First-principles data

formula & case & theory & remark & result \\
\hline
reaction Zn(iPr-amd)* → Zn* + iPr-amd* on Co(0001) & iPr-amd: N,N'-diisopropylacetamidinate & optB88-vdW//rev-vdW-DF2 & this method puts whole depositions too far uphill & reaction energy (each species adsorbed separately) -0.21 eV \\
Pt(CO)$_{2}$⁻ formation from gaseous Pt(CO)$_{2}$(OH$_{2}$) by electron-induced dipolar dissociation with loss of H$_{2}$O⁺ & - & CCSD(T)//ωB97X-D3(BJ) & not checked against measurements & thermochemical threshold energy at 0 K 11.73 eV \\